Calculated properties

Formula  Space group  Case  Theory  Remark  Result
molecular O2 at an interstitial site in a-Ga-Zn-O (Ga:Zn atomic ratio 1:2)  -  at a site beside a void where it rests at charge 0 as a triplet O2 molecule, with O bonded to no metal, and O bonded to no metal  r2SCAN meta-GGA  a learned potential made the glass; not checked against measurements, and a related check on crystals missed; one site in one model  (0/2−) level's depth below the conduction band minimum 0.35 eV
4H-SiC  P63mc  vacancy of C next to interstitial H, 4H polytype, charge -1, on the C site with 4 Si at 1.89 Å, atom: C with 4 Si at 1.85 to 1.90 Å, 2.6 Å from the defect  HSE06 ΔSCF on r2SCAN geometries  such values missed their lab check  C 1s binding energy shift with respect to the corresponding site in the pristine bulk -0.56 eV; ΔEB(C 1s) relative to the perfect-crystal C site average -0.54 eV